First-principles data

At the r2SCAN level, vlodavetsite (Ca2Al(SO4)2ClF2·4H2O) shows a slope of Eg versus pressure of 95.3 meV/GPa, a theoretical ∂Eg/∂(ln V) of -4.21 eV, a theoretical V(∂Eg^dir/∂V) of -3.92 eV and an incompressibility K of 44.1 GPa.
At the r²SCAN+rVV10 level, C4H8GeO8 (space group P2_1/c) shows a slope of Eg versus pressure of -19.2 meV/GPa, a theoretical ∂Eg/∂(ln V) of 0.45 eV, a theoretical V(∂Eg^dir/∂V) of 0.35 eV and an incompressibility K of 23.4 GPa.
At the r²SCAN+U level, B4O7V (space group Cmcm) shows a slope of Eg versus pressure of -1.6 meV/GPa, a theoretical ∂Eg/∂(ln V) of 0.33 eV, a theoretical V(∂Eg^dir/∂V) of 0.51 eV, a fractional change in magnetic moment per fractional change in volume of 0.02 and an incompressibility K of 214 GPa.
According to r²SCAN+rVV10, CFNSSn (space group Pnma) has a slope of Eg versus pressure of -112 meV/GPa, a theoretical ∂Eg/∂(ln V) of 1.81 eV, a theoretical V(∂Eg^dir/∂V) of 3.11 eV and an incompressibility K of 16.1 GPa.
According to r²SCAN+rVV10, H8N2O13P4Ti (space group P-1) has a slope of Eg versus pressure of 39.5 meV/GPa, a theoretical ∂Eg/∂(ln V) of -1.08 eV, a theoretical V(∂Eg^dir/∂V) of -1.06 eV and an incompressibility K of 27.4 GPa.
At the r²SCAN+rVV10 level, C9H9N3O2 (space group P-1) shows a slope of Eg versus pressure of -152 meV/GPa, a theoretical ∂Eg/∂(ln V) of 2.10 eV, a theoretical V(∂Eg^dir/∂V) of 1.87 eV and an incompressibility K of 13.8 GPa.
According to r²SCAN+rVV10, SeS (space group P212121) has a slope of Eg versus pressure of -105 meV/GPa, a theoretical ∂Eg/∂(ln V) of 1.31 eV, a theoretical V(∂Eg^dir/∂V) of 0.63 eV and an incompressibility K of 12.4 GPa.
In the lab, KCN (cubic, Fm-3m) shows a bulk modulus of 14.3 GPa (single crystal, 298 K, derived from single-crystal elastic constants). According to r2SCAN, KCN (space group Cc) has a slope of Eg versus pressure of -235 meV/GPa, a theoretical ∂Eg/∂(ln V) of 3.70 eV, a theoretical V(∂Eg^dir/∂V) of 3.66 eV and an incompressibility K of 15.8 GPa.